DFT results

r2SCAN+rVV10 gives the reaction Ru(dmbd)(CO)3 → Ru(dmbd)(CO)2* + CO* (Ru(dmbd)(CO)3 = tricarbonyl(2,3-dimethylbutadiene)ruthenium) at a full inhibitor layer of butanal (bound by butanal → C4H7O* + ½ H2; 5.6 per nm²) on bare (100) face of TiN (lateral cell area: 1.78 nm²) (remark: not checked against measurements; a higher saddle may lie on the way; from a constrained structure, not a true saddle; the inhibitors move aside, over an unknown barrier; the true top may be higher) a saddle-point energy relative to the isolated reactants of 2.36 eV, an activation energy E$_{a}$ referenced to the adsorbed state of 2.97 eV and an E$_{TS}$(inhibited) − E$_{TS}$(uninhibited), each at its best site of 3.35 eV. r2SCAN+rVV10 gives the reaction [C4H9S]* + RuCp2 → C5H5* + [C4H9S]Ru(C5H5) (RuCp2 = bis(cyclopentadienyl)ruthenium) at a full inhibitor layer of butanethiol (bound by BuSH → C4H9S* + ½ H2; 5.7 per nm²) on bare (0001) face of ruthenium (lateral cell area: 1.57 nm²) (remark: not checked against measurements; a higher saddle may lie on the way; an inhibitor lifts off the surface, over an unknown barrier; from a constrained structure, not a true saddle; includes a rearrangement of the surface; the top may be a constrained point on the way into the layer) a saddle-point energy relative to the isolated reactants of 3.68 eV and an activation energy E$_{a}$ referenced to the adsorbed state of 4.19 eV. PBE0-D3(BJ) on r2SCAN+rVV10 geometries gives the reaction B-N + H2 → B-H + H-N of one molecule with one B-N bond in sp²-hybridized amorphous BN (one 1.51 Å bond screened for low saddle-point and product energies, nearest neighbours 3 N for the attacked B and 3 B for the leaving N, whose remaining bonds lie 105° and 135° from this one) (remark: barely checked against measurements; the glass is a bond-switching model; probably about 0.2 eV too low, to judge by coupled cluster on molecules; the highest of 3 saddles) an E$_{TS}$ (vs. free gas + empty glass) of 1.11 eV and an activation energy relative to the molecule's lowest-energy state next to the bond of 1.05 eV. HSE06-D3(BJ)//r2SCAN+rVV10 gives the reaction [C5H7O2]* + Mo(PhEt)2 → [C5H7O2]Mo(PhEt)* + PhEt (Mo(PhEt)2 = bis(ethylbenzene)molybdenum) at a full inhibitor layer of acetylacetone (enol) (bound by Hacac + OH* → C5H7O2* + H2O; 3.6 per nm²) on amorphous Al2O3 with 7.2 OH per nm² (1.11 nm² cell) (remark: not checked against measurements; from a constrained structure, not a true saddle; one patch of a glass that a learned potential made; the slab has a lower form; the top may be a constrained point on the way into the layer; the true top may be higher) a saddle-point energy relative to the isolated reactants of 1.92 eV. r2SCAN on r2SCAN+rVV10 geometries predicts that the reaction Si-CH3 + HF → Si-F + CH4 of one molecule with one Si-CH3 bond in OSG network (SiCOH) of composition Si$_{27}$C$_{18}$O$_{45}$H$_{54}$ with 1.5 silicon atoms per CH3 group (attack at the Si of one SiO3C1 unit, 1.83 Å bond taken as typical, leaving C attached to 3 H and 1 Si at 108°, 111° and 113° to this bond) (remark: barely checked against measurements; the glass is a bond-switching model; probably about 0.2 eV too low, to judge by coupled cluster on molecules) has an E$_{TS}$ (vs. free gas + empty glass) of 1.54 eV and an activation energy relative to the molecule's lowest-energy state next to the bond of 1.84 eV. r2SCAN+rVV10 predicts that the reaction Mo(NtBu)2(NMe2)2 → Mo(NtBu)2(NMe2)* + NMe2* (Mo(NtBu)2(NMe2)2 = bis(tert-butylimido)bis(dimethylamido)molybdenum) at a full inhibitor layer of (dimethylamino)trimethylsilane (bound by SiMe3(NMe2) → SiC5H14N* + ½ H2; 2.0 per nm²) on bare (110) face of molybdenum (lateral cell area: 1.54 nm²) (remark: not checked against measurements; the inhibitors move aside, over an unknown barrier) has a saddle-point energy relative to the isolated reactants of 1.02 eV, an activation energy E$_{a}$ referenced to the adsorbed state of 2.32 eV and an E$_{TS}$(inhibited) − E$_{TS}$(uninhibited), each at its best site of 5.68 eV. optB88-vdW//r2SCAN+rVV10 predicts that the reaction Mo(CO)6 → Mo(CO)5* + CO at a full inhibitor layer of butanoic acid (bound by nPrCOOH + NH2* → C4H7O2* + NH3; 4.3 per nm²) on amorphous Si$_{3}$N$_{4}$ with surface densities of 4.3 NH$_{2}$ and 4.3 NH per nm² (lateral cell area: 1.16 nm²) (remark: not checked against measurements; its edge-sharing tetrahedra may be unusually reactive; one patch of a glass that a learned potential made; the slab has a lower form) has a saddle-point energy relative to the isolated reactants of 1.79 eV, an activation energy E$_{a}$ referenced to the adsorbed state of 2.46 eV, an E$_{TS}$(inhibited) − E$_{TS}$(uninhibited), each at its best site of 1.36 eV, a ΔE$_{rxn}$ (separated reactants → adsorbed products) of 1.78 eV and a reaction energy from the separated reactants to the separated products of 1.54 eV. rev-vdW-DF2 on r2SCAN+rVV10 geometries predicts that the reaction Si-H + HF → Si-F + H2 of one molecule with one Si-H bond in silicon-rich hydrogenated amorphous silicon nitride (SiN:H) with 13% H (modelled as Si52N56H16) (at one 1.48 Å bond picked as typical, with the attacked Si bonded to 1 H and 3 N, and the leaving H to 1 Si) (remark: barely checked against measurements; the glass is a bond-switching model; probably about 0.2 eV too low, to judge by coupled cluster on molecules) has an E$_{TS}$ (vs. free gas + empty glass) of 1.18 eV and an activation energy relative to the molecule's lowest-energy state next to the bond of 1.59 eV. ωB97M-V//r2SCAN+rVV10 predicts that the reaction O-[C3H9Si]* + HfCp(OMe)3 → O-Hf(C5H5)(OMe)2* + [C3H9Si]OMe (HfCp(OMe)3 = (cyclopentadienyl)trimethoxohafnium) at a full inhibitor layer of (dimethylamino)trimethylsilane (bound by SiMe3(NMe2) + H* → SiC3H9* + C2H7N; 2.8 per nm²), less one molecule per cell, on a-SiO$_{2}$ (4.1 OH/nm²) (lateral cell area: 1.45 nm²) (remark: not checked against measurements; an unconfirmed saddle; one patch of a glass that a learned potential made; the slab has a lower form) has a saddle-point energy relative to the isolated reactants of 0.73 eV and an activation energy E$_{a}$ referenced to the adsorbed state of 1.57 eV. rev-vdW-DF2//r2SCAN+rVV10 gives the reaction SiH2I2 → SiH2I* + I* at a full inhibitor layer of aniline (bound by aniline → C6H6N* + ½ H2; 5.4 per nm²), less one molecule per cell, on bare (111) face of copper (lateral cell area: 1.48 nm²) (remark: not checked against measurements; the top may be a constrained point on the way into the layer) a saddle-point energy relative to the isolated reactants of 0.08 eV. r2SCAN+rVV10 predicts that the reaction MoCl5 → MoCl4* + Cl* at a full inhibitor layer of aniline (bound by aniline → aniline*; 1.8 per nm²), less one molecule per cell, on bare (111) face of platinum (lateral cell area: 1.67 nm²) (remark: not checked against measurements) has a saddle-point energy relative to the isolated reactants of -3.56 eV, an activation energy E$_{a}$ referenced to the adsorbed state of 0.24 eV, an E$_{TS}$(inhibited) − E$_{TS}$(uninhibited), each at its best site of -0.46 eV and a ΔE$_{rxn}$ (separated reactants → adsorbed products) of -3.72 eV. HSE06-D3(BJ)//r2SCAN+rVV10 predicts that the reaction O-H* + MoCl5 → O-MoCl4* + HCl at a full inhibitor layer of (dimethylamino)trimethylsilane (bound by SiMe3(NMe2) + H* → SiC3H9* + C2H7N; 3.0 per nm²) on hydroxylated ZrO$_{2}$($\bar{1}$11) in the monoclinic phase, with 4.5 bridging OH/nm² (lateral cell area: 1.33 nm²) (remark: not checked against measurements; from a constrained structure, not a true saddle) has a saddle-point energy relative to the isolated reactants of 1.63 eV, an activation energy E$_{a}$ referenced to the adsorbed state of 2.18 eV and an E$_{TS}$(inhibited) − E$_{TS}$(uninhibited), each at its best site of 4.07 eV. rev-vdW-DF2 on r2SCAN+rVV10 geometries predicts that the reaction Hf-O + H2O → Hf-OH + H-O of one molecule with one Hf-O bond in amorphous-phase HfO$_{2}$ (attack on the Hf of one HfO7 unit, at a 1.92 Å bond selected for a low-lying TS and product, leaving O shared by 2 Hf at an angle of 113°) (remark: barely checked against measurements; a learned potential made the glass; other bonds change too; probably about 0.2 eV too low, to judge by coupled cluster on molecules; the search is unsure in glasses with a metal; the attacked bond doesn't fully break) has an E$_{TS}$ (vs. free gas + empty glass) of -0.88 eV and an activation energy relative to the molecule's lowest-energy state next to the bond of 0.21 eV. r2SCAN+rVV10 gives the reaction O-H* + HfCl4 → O-HfCl3* + HCl at a full inhibitor layer of aniline (bound by aniline + OH* → C6H6N* + H2O; 3.9 per nm²), less one molecule per cell, on a-Ta$_{2}$O$_{5}$ (4.7 OH/nm²) (lateral cell area: 1.27 nm²) (remark: not checked against measurements; one patch of a glass that a learned potential made; the slab has a lower form) a saddle-point energy relative to the isolated reactants of -0.27 eV, an activation energy E$_{a}$ referenced to the adsorbed state of 0.87 eV, an E$_{TS}$(inhibited) − E$_{TS}$(uninhibited), each at its best site of 1.11 eV, a ΔE$_{rxn}$ (separated reactants → adsorbed products) of -0.67 eV and a reaction energy from the separated reactants to the separated products of -0.47 eV. r2SCAN+rVV10 predicts that the reaction Ge-S + H2O → Ge-OH + H-S of one molecule with one Ge-S bond in amorphous GeS2 (at one 2.23 Å bond picked as typical, with the attacked Ge bonded to 4 S, and the leaving S to 2 Ge at an angle of 109° to the bond) (remark: barely checked against measurements; a learned potential made the glass; probably about 0.2 eV too low, to judge by coupled cluster on molecules) has an E$_{TS}$ (vs. free gas + empty glass) of 0.75 eV. PBE0-D3(BJ) on r2SCAN+rVV10 geometries gives the reaction Si-CH3 + NH3 → Si-NH2 + CH4 of one molecule with one Si-CH3 bond in a-SiCN:H with 39 at.% H (modeled as Si$_{36}$N$_{22}$C$_{28}$H$_{54}$) (at one 1.87 Å Si–C linkage selected for a low-energy saddle point, target Si bonded to 2 N and 2 C, leaving C to 3 H and 1 Si, with Si–C–X angles of 109°, 110° and 114°) (remark: barely checked against measurements; the glass is a bond-switching model; probably about 0.2 eV too low, to judge by coupled cluster on molecules) an E$_{TS}$ (vs. free gas + empty glass) of 1.57 eV and an activation energy relative to the molecule's lowest-energy state next to the bond of 1.88 eV. rev-vdW-DF2 on r2SCAN+rVV10 geometries gives the reaction Si-N + H2O → Si-OH + H-N of one molecule with one Si-N bond in a-SiCN:H with 21 at.% H (modeled as Si$_{46}$N$_{32}$C$_{26}$H$_{28}$) (for a single 1.84 Å bond selected for its low transition-state energy, attacked Si coordinated by 1 N and 3 C, leaving N by 3 Si at 84° and 132° to that bond) (remark: barely checked against measurements; the glass is a bond-switching model; this glass's gap and easiest reactions may be those of defects; probably about 0.2 eV too low, to judge by coupled cluster on molecules) an E$_{TS}$ (vs. free gas + empty glass) of 0.15 eV and an activation energy relative to the molecule's lowest-energy state next to the bond of 0.54 eV. r2SCAN on r2SCAN+rVV10 geometries predicts that the reaction P-O + H2 → P-H + H-O of one molecule with one P-O bond in Si$_{28}$B$_{6}$P$_{4}$O$_{75}$ model of BPSG with three B and two P for every 14 Si (single representative site, bond length 1.56 Å, bond angle 147° at the leaving O, nearest neighbors 4 O for the attacked P and 1 P and 1 Si for the leaving O) (remark: barely checked against measurements; the glass is a bond-switching model; probably about 0.2 eV too low, to judge by coupled cluster on molecules; the highest of 2 saddles; the H passes by way of another atom; a higher saddle may lie on the way) has an E$_{TS}$ (vs. free gas + empty glass) of 2.28 eV and an activation energy relative to the molecule's lowest-energy state next to the bond of 2.31 eV. optB88-vdW//r2SCAN+rVV10 gives the reaction HfCp2Cl2 → Hf(C5H5)2Cl* + Cl* (HfCp2Cl2 = dichlorobis(cyclopentadienyl)hafnium) at a full inhibitor layer of acetic acid (bound by AcOH → C2H3O2* + ½ H2; 7.4 per nm²) on bare (110) face of tungsten (lateral cell area: 1.48 nm²) (remark: not checked against measurements; from a constrained structure, not a true saddle) a saddle-point energy relative to the isolated reactants of 5.60 eV and an activation energy E$_{a}$ referenced to the adsorbed state of 6.26 eV. r2SCAN+rVV10 predicts that the reaction Si-N + H2 → Si-H + H-N of one molecule with one Si-N bond in amorphous SiOCN with 11 at.% H (Si$_{40}$O$_{40}$N$_{18}$C$_{10}$H$_{14}$ model) (at one 1.74 Å bond picked for a low transition state, with the attacked Si bonded to 1 O, 1 N and 2 C, and the leaving N to 1 H and 2 Si at angles of 113° and 121° to the bond) (remark: barely checked against measurements; the glass is a bond-switching model; probably about 0.2 eV too low, to judge by coupled cluster on molecules; the highest of 2 saddles) has an E$_{TS}$ (vs. free gas + empty glass) of 1.77 eV and an activation energy relative to the molecule's lowest-energy state next to the bond of 1.89 eV. HSE06-D3(BJ)//r2SCAN+rVV10 predicts that the reaction O-H* + Ru(EtCp)2 → O-Ru(EtCp)* + EtCpH (Ru(EtCp)2 = bis(ethylcyclopentadienyl)ruthenium) at a full inhibitor layer of (dimethylamino)trimethylsilane (bound by SiMe3(NMe2) + H* → SiC3H9* + C2H7N; 3.4 per nm²), less one molecule per cell, on a-TiO$_{2}$ (4.1 OH/nm²) (lateral cell area: 1.46 nm²) (remark: not checked against measurements; one patch of a glass that a learned potential made) has a saddle-point energy relative to the isolated reactants of 1.26 eV, an activation energy E$_{a}$ referenced to the adsorbed state of 2.30 eV, an E$_{TS}$(inhibited) − E$_{TS}$(uninhibited), each at its best site of 0.92 eV, a ΔE$_{rxn}$ (separated reactants → adsorbed products) of 0.26 eV and a reaction energy from the separated reactants to the separated products of 1.51 eV. r2SCAN on r2SCAN+rVV10 geometries gives the reaction Si-O + HF → Si-F + H-O of one molecule with one Si-O bond in non-crystalline SiO$_{2}$ with 1 mol of OH per 6 mol of Si (simulation cell Si$_{36}$O$_{75}$H$_{6}$) (for one 1.61 Å Si–O bond chosen for its low-energy transition state, attacked Si coordinated by 4 O, leaving O by 2 Si, Si–O–Si angle 130°) (remark: barely checked against measurements; the glass is a bond-switching model; probably about 0.2 eV too low, to judge by coupled cluster on molecules; the attacked bond doesn't fully break) an E$_{TS}$ (vs. free gas + empty glass) of 0.58 eV and an activation energy relative to the molecule's lowest-energy state next to the bond of 0.97 eV. PBE0-D3(BJ) on r2SCAN+rVV10 geometries predicts that the reaction Si-C + H2O → Si-OH + H-C of one molecule with one Si-C bond in a-SiOC (9 at.% C, H-free, Si$_{42}$C$_{10}$O$_{64}$ supercell) (at a representative 1.89 Å Si–C bond, with the attacked Si coordinated by 3 O and 1 C, and the leaving C by 4 Si at 107°, 114° and 117° to that bond) (remark: barely checked against measurements; the glass is a bond-switching model; probably about 0.2 eV too low, to judge by coupled cluster on molecules) has an E$_{TS}$ (vs. free gas + empty glass) of 2.56 eV and an activation energy relative to the molecule's lowest-energy state next to the bond of 2.59 eV.